Computed values

At the r²SCAN ΔSCF level, a Ga atom (neighbours O at 1.85, 1.87, 1.89, 2.05 and 2.06 Å; nearest metal Zn at 2.90 Å) in amorphous In-Ga-Zn oxide (In:Ga:Zn = 3:1:1) (defect-free, quenched sample 3) (remark: not checked against measurements; a learned potential made the glass) shows a Ga 2p core-level shift (CLS) from the mean Ga binding energy in the pristine film of 0.06 eV.
According to DD-PBE0 on HSE06 geometries, B on Ge's site next to a vacancy of Si in zinc-blende SiGe (F-43m) (an ordered alloy, charge -1, spin 1, about C3v symmetry, nucleus: Ge with 3 Si at 2.42 Å, with the most spin, mean of 3 alike) (remark: the ground state is unsure) has an atomic spin population (Voronoi partitioning) of 0.286 electrons.
According to RPBE on r²SCAN geometries, vacancy-mediated Ag diffusion in CoSi<sub>2</sub> (#225) (on the Si sublattice, in a pair with one Si vacancy) (remark: not checked against measurements; a structure wasn't relaxed in its final electronic state; the host rearranges differently round the pair and the lone vacancy) has an impurity–vacancy binding energy (positive if attractive) of 0.84 eV.
At the RPBE//rev-vdW-DF2 level, CH3OH adsorbed on Ir(211) precovered with 1.6 hfac per nm² (1.82 nm² cell, hfac: hexafluoroacetylacetonate) (remark: the same calculation in rev-vdW-DF2 missed its lab check on clean surfaces) shows a ΔE<sub>ads</sub> (negative for stable adsorption) of -0.76 eV.
At the rev-vdW-DF2//r²SCAN+rVV10 level, the etch step *RhF3 + *F → RhF4(g) (the Rh is an adatom, and takes F from the terrace) on Rh(111) with 9.1 F per nm² on its terrace (0.99 nm² cell) (remark: not checked against measurements; its electronic state is in doubt; r2SCAN+rVV10's magnetism here may be an artefact) shows an activation energy of 0.14 eV and a reverse barrier from the adsorbed products of 0.79 eV.
According to transition-state theory on r²SCAN+rVV10, the reaction O-H* + Si3H8 → O-SiH2(SiH3)* + SiH4 on methylated amorphous SiO2 (a model of SiOCH), with 2.8 Si-CH3 and 1.4 OH per nm² (1.45 nm² cell, gas at 10 Pa) (remark: this method missed its lab check on sticking probabilities; one patch of a glass that a learned potential made; the slab may have a lower form; with estimated vibrations) has a log10 of the net turnover frequency in s⁻¹ at 150 °C, neglecting competing reactions of -15.7, a log10 of the net turnover frequency in s⁻¹ at 250 °C, neglecting competing reactions of -12.8, a log10 of the net turnover frequency in s⁻¹ at 350 °C, neglecting competing reactions of -10.8 and a log10 of the net turnover frequency in s⁻¹ at 450 °C, neglecting competing reactions of -9.4.
According to PBE0-D3(BJ)//ωB97X-D3(BJ), the fragmentation of gaseous NiCl(NH<sub>2</sub>) into NiCl and NH<sub>2</sub>⁻ upon electron capture (remark: not checked against measurements) has a 0 K thermochemical threshold energy of 2.64 eV.
According to r²SCAN+rVV10, antipolar orthorhombic (Pbca) ZrO2 with Sc on 18.8% of the cation sites and compensating vacancies on 4.69% of the O sites (stress-free, one quasi-random Zr26Sc6O61 cell) has an average Bader charge of Sc of 2.12 e, an average Bader charge of Zr of 2.68 e and an average Bader charge of O of -1.35 e.